Calculated properties

compound & space group & system & functional & remark & result \\
\hline
tetragonal NaF$_5$ & I4$_1$/amd & pressurized to 5 GPa & r2SCAN meta-GGA & - & change in volume -10.76 % \\
monoclinic Hf$_2$Se$_3$ & C2/m & fixed Hf$_2$S$_3$ cell & GGA-PBEsol & - & elastic Debye temperature 312.1 K \\
Hf2TeSe6 & P-31m & - & rev-vdW-DF2 & - & formation energy -0.88 eV per atom \\
C6H6INO & P21 & - & GAM & doubtful & electron effective mass 5.56 electron masses \\